Calculated properties

MACE-MPA-0 (machine-learned potential) predicts that ordered Ga₀.₅Al₀.₅Sb [Pmc2₁] has a Hill shear modulus of 25.75 GPa and an E_VRH of 66.16 GPa.
EAM (force field) predicts that Ni₅Pt₂Fe₃ [C2/m] has a Hill shear modulus of 56.65 GPa, an E_VRH of 153.6 GPa, a Poisson's ratio (Hill) of 0.356, a polycrystalline longitudinal sound velocity of 4.542 km s⁻¹, a S-wave velocity of the polycrystalline material of 2.148 km s⁻¹ and a Debye temperature from elastic wave velocities of 318.7 K.
SevenNet-l3i5+D3(BJ) (machine-learned potential) predicts that GaAl2Bi3 [Imm2] has a Hill shear modulus of 9.20 GPa, an E_VRH of 25.66 GPa, a Poisson's ratio (Hill) of 0.395, a polycrystalline longitudinal sound velocity of 2.877 km s⁻¹, a S-wave velocity of the polycrystalline material of 1.198 km s⁻¹ and a Debye temperature from elastic wave velocities of 126.5 K.
PET-OMat-S+D3(BJ) (machine-learned potential) gives zinc-blende GaAs [F-43m] a Hill shear modulus of 39.25 GPa, an E_VRH of 98.36 GPa, a c11 of 102.4 GPa, a c12 of 48.42 GPa, a c44 of 50.47 GPa and a Poisson's ratio (Hill) of 0.253. As measured, GaAs (F-43m) has a shear modulus of 47 GPa (polycrystal, 298 K), a Young's modulus of 117 GPa, a C11 of 118.8 GPa (zinc blende), a C12 of 53.8 GPa (zinc blende, 300 K), a C44 of 59 GPa (cubic, single crystal, 298 K, adiabatic) and a Poisson's ratio of 0.24.
SevenNet-l3i5 (machine-learned potential) predicts that ScGaO3 [R32] has a Hill shear modulus of 74.48 GPa, an E_VRH of 196.5 GPa, a c11 of 310.1 GPa, a c12 of 148.3 GPa, a c13 of 116.6 GPa and a c33 of 262.0 GPa.
r2SCAN meta-GGA gives Hg₆SSe₅ [R3] a Hill shear modulus of 13.30 GPa, an E_VRH of 36.65 GPa, a c11 of 68.58 GPa, a c12 of 44.19 GPa, a c13 of 36.12 GPa and a c33 of 81.07 GPa.
PET-OMAD-S (machine-learned potential) predicts that Sr₂CuCBr [P4/mmm] has a Hill shear modulus of 20.63 GPa and an E_VRH of 54.59 GPa.
PET-OMAD-S (machine-learned potential) predicts that Ga₄SbN₃ [P4̄3m] has a Hill shear modulus of 57.99 GPa, an E_VRH of 149.3 GPa, a c11 of 173.4 GPa, a c12 of 88.87 GPa and a c44 of 71.70 GPa.
MACE-MPA-0 (machine-learned potential) gives Nb₂ZrBa₃O₉ [P4/mmm] a Hill shear modulus of 75.64 GPa, an E_VRH of 195.0 GPa, a c11 of 287.8 GPa, a c12 of 88.48 GPa, a c13 of 87.98 GPa and a c33 of 282.4 GPa.
DFT (PBEsol) predicts that Sr2PbTiO6 [P4/mmm] has a Hill shear modulus of 81.52 GPa, an E_VRH of 206.7 GPa, a c11 of 283.9 GPa, a c12 of 83.14 GPa and a c13 of 79.60 GPa.
PET-MAD-S 1.6 (machine-learned potential) predicts that Ru₃Ta [Pm3̄m] has a Hill shear modulus of 80.71 GPa, an E_VRH of 217.5 GPa, a c11 of 280.5 GPa, a c12 of 215.4 GPa, a c44 of 145.7 GPa and a Poisson's ratio (Hill) of 0.347.
PET-OMAD-S (machine-learned potential) gives MoZrN2 [P-6m2] a Hill shear modulus of 118.5 GPa, an E_VRH of 311.0 GPa, a c11 of 419.5 GPa, a c12 of 195.5 GPa, a c13 of 208.3 GPa and a c33 of 428.9 GPa.
MACE-MPA-0 (machine-learned potential) predicts that NbTaNa₂O₆ [R3̄] has a Hill shear modulus of 52.26 GPa, an E_VRH of 138.7 GPa, a c11 of 252.2 GPa, a c12 of 68.09 GPa, a c13 of 81.50 GPa and a c33 of 236.3 GPa.
DFT (PBEsol) predicts that NaCl-type cadmium sulfide has a Hill shear modulus of 37.92 GPa, an E_VRH of 98.90 GPa, a c11 of 143.8 GPa, a c12 of 54.22 GPa, a c44 of 33.93 GPa and a Poisson's ratio (Hill) of 0.304. Experiment gives CdS (hexagonal, P63mc) a shear modulus of 15 GPa (293 K, polycrystal average from single-crystal data), a Young's modulus of 42 GPa (293 K, polycrystal average from single-crystal data) and a Poisson's ratio of 0.38 (polycrystal, 293 K).
PET-OMAD-S (machine-learned potential) predicts that ordered In₀.₇₅Al₀.₂₅As [P3m1] has a Hill shear modulus of 26.15 GPa, an E_VRH of 67.81 GPa, a c11 of 92.20 GPa, a c12 of 42.29 GPa, a c13 of 29.91 GPa and a c33 of 111.5 GPa.
PET-OMat-S (machine-learned potential) gives ZnSnSSe [P4/mmm] a Hill shear modulus of 28.27 GPa, an E_VRH of 72.27 GPa, a c11 of 100.1 GPa, a c12 of 48.74 GPa, a c13 of 24.74 GPa and a c33 of 95.50 GPa.